DFT results

When antifluorite Li2Te [Fm-3m] (300 K) is calculated with r2SCAN meta-GGA, the lattice thermal conductivity is 8.8 W/(m K), the isotopically pure lattice thermal conductivity is 9.5 W/(m K), the lattice thermal conductivity in 100 nm grains is 5.4 W/(m K), the lattice thermal diffusivity is 5.4 mm²/s, the isochoric heat capacity is 1.62 MJ/(m³ K) and the heat capacity weighted anharmonic linewidth percent of frequency is 1.8.
When Nd2Fe2O3Se2 [I4/mmm] (600 K) is calculated with r2SCAN meta-GGA, the lattice thermal conductivity within one 100 nm grain (a) is 2.5 W/(m K), the lattice thermal conductivity within one 100 nm grain (b) is 2.5 W/(m K) and the lattice thermal conductivity within one 100 nm grain (c) is 0.57 W/(m K).
When Lu3AlO6 [R-3] (600 K) is calculated with r2SCAN meta-GGA, the frequency below which heat is carried in 100 nm grains (50%) is 64 cm-1 and the frequency below which heat is carried in 100 nm grains (90%) is 152 cm-1.
We ran r2SCAN+SOC on HgBeTe2 [Cm] (remark: The undoped crystal's own electrons and holes change the coefficient by 10 μV/K or more up to 10¹⁸ per cm³ at 900 K, and the second set's often at heavier doping and lower temperature too. Those values hang on the gap, and on giving electrons and holes the same relaxation time. r2SCAN usually makes a gap too narrow. HSE06 gives these bands a gap of 1.37 eV) and found that its undoped carriers of each sign (600 K) is 2e+15 per cm³ and its undoped carriers of each sign (900 K) is 1.2e+17 per cm³.